First-principles data

Calculations on the (111) face of lanthanum titanium oxide (La3TiO) (space group Pm-3m, No. 221) with PBEsol yield a specific surface energy of 1.1 J m-2.

Calculations on Sr4V3O10 (space group I4/mmm) (wavelength: 633, thickness: 10) with r2SCAN+U yield a lowest principal plasma energy of 0.01 eV, an Ep,mid/Ep,max of the three principal plasma energies of 0.24, a width of the transparency window above the lowest plasmon of 1.47 eV, a spectral reflectance at 633 nm of 15 %, a quasi-static Q_LSPR (−ε1/ε2) at 633 nm of 0.00 and a L* colour parameter of 48.

With Meep, on r2SCAN, we obtain for scandium monocarbide (ScC) (space group I4/mmm, No. 139) a dense L/S contrast of the mask of 95.4 % and a best focus (BF) difference between two pitches on the photomask of 7.9 nm.

Calculations on full-Heusler Co2GeMn (j: 0.2, double counting: fixed, bands: r2scan, kelvin: 600) with r2SCAN+DMFT at 600 K with J = 0.2 eV and a fixed double counting yield a resistivity change with the assumed scattering rate scaled by 0.1 of 36 % and an electronic thermal conductivity κe in the paramagnetic state at 600 K from DMFT of 16.5 W m⁻¹ K⁻¹.

Calculations on strontium europium copper oxide (Sr2EuCu3O7) (space group Pmmm, No. 47) with r²SCAN yield a compression modulus of 137 GPa.

With r²SCAN, we obtain for the Mo-Fe compound Mo6Fe7 (space group R-3m, No. 166) a bandwidth of hyperbolic dispersion of 0.00 eV, a C* of 3, a L* colour parameter of 83, a CIELAB red–green component of 0.00, a CIELAB b* of 3 and a lowest principal plasma energy of 1.76 eV.

With r2SCAN+D4, we obtain for bismuth oxyiodate (BiO(IO3)) (space group Pca21, No. 29) a computed band gap Eg of 2.9 eV. As measured, it has an optical gap of 3.27 eV (indirect, hydrothermal photocatalyst powder, UV-vis diffuse reflectance Tauc).

Calculations on magnesium cadmium sulfide (MgCdS2) (space group P-4m2, No. 115) with AMSET without the carriers' screening of phonons (r2SCAN's bands fitted to HSE06's, with spin-orbit coupling) yield an AMSET electron drift mobility at T = 600 K of 47 cm² V⁻¹ s⁻¹, an AMSET-calculated power factor (PF) at 600 K, maximised over electron concentration of 2.9 μW/(cm K²), a thermoelectric power from AMSET for 10¹⁹ electrons/cm³ at 600 K of -206 μV/K, a zT_max (n-type, 600 K, assumed κ_lat) of 0.15, an electron mobility μe at 600 K along the second-highest-mobility axis (AMSET) of 48 cm² V⁻¹ s⁻¹ and an electron POP scattering rate at 600 K (undoped crystal) of 143.6 per ps.

Calculations on IO9SmV2 (space group Pbcm, No. 57) with r²SCAN yield a shear modulus of elasticity of 38 GPa and an elastic modulus of 101 GPa.

Calculations on HfNaO6SbSr (space group F-43m, No. 216) with HSE06 yield a computed minimum direct band gap of 5.44 eV.

With r²SCAN, we obtain for the Ta-Rh-In compound TaRh6In5 (space group P-3m1, No. 164) a computed band gap Eg of 0.0 eV.

With anisotropic Eliashberg theory in r2SCAN, we obtain for La2Al7 (space group P-3m1) an anisotropic Eliashberg Tc with the r2SCAN functional (incl. SOC correction, if any) of 0.3 K.